[r2SCAN] CrNiSi in Pnma, dilute Ag solute (remark: it replaces Cr): heat of solution ΔH_sol at the solubility limit = 0.89 eV, solute relaxation volume = 4.2 Å³ per solute atom
[r²SCAN with HSE06 band edges] A-type Y2O3 in P-3m1, Zr on Y's site: unpaired-spin count for q = +1 = 0.00, unpaired-spin count for q = 0 = 1, unpaired-spin count for q = -1 = 0.00
[r²SCAN with HSE06 band edges] Bi3TaO7 in P-1, interstitial H, in the growth that favours it most (remark: further charges may be stable): energy of formation for net charge +1 with the electron chemical potential at the VBM = -1.36 eV, energy of formation for net charge -1 with the electron chemical potential at the VBM = 4.08 eV
[r²SCAN+rVV10] rhombohedral SrZrAs2 in R-3m, (10-14)-oriented surface, outermost layer As, subsurface SrZr: WF = 3.9 eV
[r2SCAN] zinc-blende AlP in F-43m, (100) surface, ending in half a plane of Al over P: calculated forbidden gap width at the crystal surface = 1.48 eV
[r2SCAN] Ti8GaC4 in I4/m: ΔE_f = -0.8 eV atom⁻¹
[r2SCAN] pyrite-type PtP2 in Pa-3, (111)-oriented surface, outermost layer 3 P, subsurface P: displacement of surface phosphorus atoms away from the middle of the slab = -0.38 Å
[HSE06] monoclinic Ba2Al2S5 in C2/c, (100)-oriented surface, outermost layer S, subsurface S and Ba, from the bulk band edges: ionization potential (IP) = 6.6 eV
[HSE06] zinc-blende SiGe in F-43m, Ga on Si's site next to interstitial F, an ordered alloy (remark: Ga_Si–F_i(0) can rearrange into a lower defect; Ga_Si–F_i can rearrange into a lower defect; F_i(+1) can rearrange into a lower defect; F_i can rearrange into a lower defect): complex binding energy ((Ga_Si–F_i)^0 from Ga_Si^- + F_i^+, positive means attraction) = 0.43 eV
[HSE06] monoclinic K4B10O15(OH)4 in C2/c, potassium vacancy (V_K), on the 8f position with (x, y, z) = (0.22, 0.39, 0.35) (remark: further charges may be stable): charge-state transition level (-/0) referenced to the VBM = 1.22 eV, charge-state transition level (-/0) under the CBM = 5.79 eV
[r2SCAN] orthorhombic Ag2SiS3 in Cmc21, (100)-oriented surface, outermost layer AgS, subsurface SiS: calculated forbidden gap width at the crystal surface = 1.70 eV
[HSE06] orthorhombic CoCl2·H2O in Pna21, (010)-oriented surface, outermost layer H, subsurface O, from the bulk band edges: ionization potential (IP) = 8.3 eV